Computed values

According to optB88-vdW, lithium hafnium chloride (Li2HfCl6) in R-3, rhombohedral (-2% uniaxial strain along [11-20]) has a strain energy Es of 1.348 meV per atom and a uniaxial normal stress (compression negative) of -0.996 GPa. At the r²SCAN level, gamma-germanium nitride (+2% uniaxial strain along [001]) shows a strain energy Es of 3.682 meV per atom and a uniaxial normal stress (compression negative) of 5.949 GPa. According to PBEsol, Ac4SSe3Te2 in Cm, monoclinic (-0.5% uniaxial strain along [010]) has a strain energy Es of 0.112 meV per atom and a uniaxial normal stress (compression negative) of -0.212 GPa. At the PET-OMAD-S (machine-learned potential) level, AgCuAl2O4 in P-6m2 (+0.5% biaxial strain in the (0001) plane) shows a strain energy Es of 0.567 meV per atom and a mean biaxial stress (tension positive) of 1.720 GPa.